DFT results

## non-crystalline SiO2 with an areal fluorine density of 4.1 atoms nm⁻², reaction F* + MoOCl4 → Cl* + MoOFCl3, surface cell area 1.45 nm²
r2SCAN+rVV10 results
remark: not checked against measurements; one patch of a glass that a learned potential made; the slab has a lower form
energy of the adsorbed products relative to the separated reactants: 0.06 eV
E(separated products) − E(separated reactants): 0.44 eV
reaction energy for desorption of the gaseous product: 0.37 eV

## Ru(0001)-(2×2)-O (0.25 ML, hcp sites), reaction MoCl5 → MoCl4* + Cl* at a full inhibitor layer of (dimethylamino)trimethylsilane (bound by SiMe3(NMe2) → SiC3H9* + C2H6N*; 1.1 per nm²), supercell area 1.76 nm², p_gas = 10 Pa
transition-state theory on r2SCAN+rVV10 results
remark: not checked against measurements; the inhibitors move aside, over an unknown barrier; with estimated vibrations
Arrhenius Ea of the reaction from the adsorbed state at 400 °C: 0.45 eV
log10(A / s⁻¹) for the reaction from the adsorbed state at 400 °C: 13.2
lg(k/s⁻¹) for the reaction starting from the adsorbed state, 400 °C: 9.8
log10 of the reverse rate constant in s⁻¹ at 400 °C: 5.7
log10(forward TOF / s⁻¹) at 400 °C, without the back reaction: 4.1

## bare TiN(100) surface, reaction [C6H5N]H* + InCp → [C6H5N]In* + CpH (InCp = (cyclopentadienyl)indium) at a full inhibitor layer of aniline (bound by aniline → C6H6N* + ½ H2; 4.5 per nm²), less one molecule per cell,, supercell area 1.78 nm², p_gas = 10 Pa
transition-state theory on rev-vdW-DF2//r2SCAN+rVV10 results
remark: not checked against measurements; with estimated vibrations
log10 of the reverse rate constant in s⁻¹ at 250 °C: 5.9
Arrhenius activation energy for desorption of the gaseous product at 250 °C: 0.53 eV
log10 k_des (k_des in s⁻¹) for the gaseous product at 250 °C: 11.6
log10 of the probability of reaction per gas-surface collision at 250 °C: -14.0

## clean (110) surface of tungsten, (cyclopentadienyl)tris(dimethylamido)hafnium adsorbed on a full inhibitor layer of butyltrihydroxysilane (bound by Si(nBu)(OH)3 → SiC4H11O3* + ½ H2; 5.4 per nm²), less one molecule per cell,, supercell area 1.48 nm², p_gas = 10 Pa
transition-state theory on r2SCAN+rVV10 results
remark: not checked against measurements; the reference layer relaxed to a lower form; with estimated vibrations
log10 of the fractional coverage of physisorbed or chemisorbed intact molecules in equilibrium with the gas at 250 °C, not counting reactions: -8.9

## a-HfO2 with an OH site density of 6.7 sites/nm², reaction O-H* + InCp → O-In* + CpH (InCp = (cyclopentadienyl)indium) at a full inhibitor layer of (dimethylamino)trimethylsilane (bound by SiMe3(NMe2) + H* → SiC3H9* + C2H7N; 2.5 per nm²), supercell area 1.19 nm², p_gas = 10 Pa
transition-state theory on rev-vdW-DF2//r2SCAN+rVV10 results
remark: not checked against measurements; one patch of a glass that a learned potential made; with estimated vibrations
base-10 logarithm of the per-site net rate in s⁻¹ at 150 °C, assuming no competing reactions: -6.7
base-10 logarithm of the per-site net rate in s⁻¹ at 250 °C, assuming no competing reactions: -5.3
base-10 logarithm of the per-site net rate in s⁻¹ at 350 °C, assuming no competing reactions: -4.4

## clean (111) surface of copper, HfCl4 adsorbed on a full inhibitor layer of 1,2-ethanedithiol (bound by ethanedithiol → C2H5S2* + ½ H2; 6.1 per nm²), surface cell area 1.48 nm²
r2SCAN+rVV10 results
minimum interatomic distance between Cl of the adsorbed molecule and H of the inhibitor layer: 2.54 Å
minimum interatomic distance between Hf of the adsorbed molecule and S of the inhibitor layer: 2.83 Å
z(Hf, precursor) − z(top heavy atom, undisturbed layer): 2.5 Å
net Bader charge of the adsorbed molecule: -0.07 e